potassium metaniobate [Pm-3m, no. 221], -1.5% biaxial strain in the (110) plane
functional: GGA-PBE
calculated density: 4.677 g/cm³
mean nearest-neighbour distance: 2.157 angstrom
minimum distance from Nb to its nearest neighbors: 1.982 angstrom
longest Nb–X distance (X = first-shell neighbor): 2.008 angstrom
strain component in the direction normal to (110): 0.994 %
observed: unstrained KNbO3 (cubic perovskite, Pm-3m): density = 4.634 g/cm³ (calculated from crystal structure)